{"formula": "RbKN2F", "sg": "C2/m", "xc": "DFT-LDA", "V/N [A^3/atom]": 18.1}
{"formula": "cubic rubidium sodium phosphide RbNa2P", "sg": "Fm-3m", "xc": "TASK", "hole eff. mass (directional harmonic avg.) [m_0]": 0.596}
{"formula": "orthorhombic gold silicide AuSi", "sg": "Immm", "xc": "AM05", "V/N [A^3/atom]": 17.3}
{"formula": "tetragonal magnesium zinc oxide MgZn2O3", "sg": "I4/mmm", "case": "+0.75% biaxial strain in the (001) plane", "xc": "DFT (r2SCAN)", "strain energy [meV per atom]": 0.880, "average in-plane stress (tensile positive) [GPa]": 1.978}